Calculated properties

| compound | space group | method | result |
|---|---|---|---|
| Zr2Sb2S7 | P-3m1 | DFT-HSE06 | theoretical band gap Eg 0.54 eV |
| SrNaAs | P-62m | r2SCAN+rVV10 | density 3.85 g cm⁻³; decomposition energy ΔEd (compound minus competing phases) -78 meV/atom; E_coh 3.12 eV/atom |